Calculations on Ba2MgB2O6 (R-3m, no. 166) with r²SCAN+rVV10 yield a crystallographic density Dx of 5.13 g/cm³, a signed distance to the hull of all other phases (positive above) of -48 meV atom⁻¹ and a cohesive energy of 6.35 eV/atom.
With r²SCAN+rVV10, we obtain for TaBa3Sb3O (Pnma, no. 62) a crystallographic density Dx of 5.59 g/cm³, a signed distance to the hull of all other phases (positive above) of 48 meV atom⁻¹ and a cohesive energy of 4.75 eV/atom.
With r2SCAN meta-GGA, we obtain for Ga8O5(BO4)(BO3)3 (Cm) a crystallographic density Dx of 4.35 g/cm³, a signed distance to the hull of all other phases (positive above) of 31 meV atom⁻¹ and a cohesive energy of 5.51 eV/atom.
Calculations on RbSnP (P63mc) with r²SCAN+rVV10 yield a crystallographic density Dx of 4.21 g/cm³, a signed distance to the hull of all other phases (positive above) of -27 meV atom⁻¹ and a cohesive energy of 3.06 eV/atom.
Calculations on V4CaS8 (F-43m, no. 216) with r2SCAN meta-GGA yield a crystallographic density Dx of 3.23 g/cm³, a signed distance to the hull of all other phases (positive above) of 132 meV atom⁻¹ and a cohesive energy of 4.63 eV/atom.
Calculations on MgMnSiO4 (Pnma) with r²SCAN+U yield a crystallographic density Dx of 3.68 g/cm³ and a signed distance to the hull of all other phases (positive above) of -5 meV atom⁻¹.
Calculations on PtHf2N (Cmcm, no. 63) with r2SCAN meta-GGA yield a crystallographic density Dx of 15.70 g/cm³, a signed distance to the hull of all other phases (positive above) of 118 meV atom⁻¹, a cohesive energy of 7.25 eV/atom and an electronic density of states at the Fermi level N(EF) of 0.60 per eV per atom.
With r²SCAN+rVV10, we obtain for Cd2MgSe3 (Imm2, no. 44) a crystallographic density Dx of 4.88 g/cm³, a signed distance to the hull of all other phases (positive above) of 9 meV atom⁻¹ and a cohesive energy of 3.06 eV/atom.
With r2SCAN meta-GGA, we obtain for Mn6ScGe6 (P6/mmm, no. 191) a crystallographic density Dx of 7.32 g/cm³, a signed distance to the hull of all other phases (positive above) of 3 meV atom⁻¹, a cohesive energy of 3.88 eV/atom and an electronic density of states at the Fermi level N(EF) of 0.23 per eV per atom.
With r²SCAN+U, we obtain for TaCoCa2O6 (P2_1/m, no. 11) (no spin) a crystallographic density Dx of 6.20 g/cm³.
With r2SCAN meta-GGA, we obtain for ScAlO3 (scandium orthoaluminate) (P6_3cm, no. 185) a crystallographic density Dx of 3.89 g/cm³, a signed distance to the hull of all other phases (positive above) of 12 meV atom⁻¹ and a cohesive energy of 6.80 eV/atom. As measured, ScAlO3 (perovskite, Pnma) has a density of 4.28 g/cm³.
Calculations on AuPd2Te6 (C2/m, no. 12) with rev-vdW-DF2 yield a crystallographic density Dx of 8.61 g/cm³, a signed distance to the hull of all other phases (positive above) of 7 meV atom⁻¹ and an electronic density of states at the Fermi level N(EF) of 0.60 per eV per atom.